Eu3Ge5 (Cmcm, #63) by r²SCAN (remark: the magnetic order is undecided) → net spin moment 0.86 μB per atom
4H-strontium manganite (P63/mmc, #194) by r²SCAN+U+rVV10 → net spin moment 0.00 μB per atom
defect chalcopyrite zinc gallium telluride by r²SCAN+rVV10 → average volume per atom 30.1 Å³ per atom
CsNaTe (P4/nmm, #129), (001) surface plane by the study of adsorption in HSE06 (starting from r²SCAN+rVV10's structures) → DFT-HSE06 adsorption energy of atomic hydrogen 1.70 eV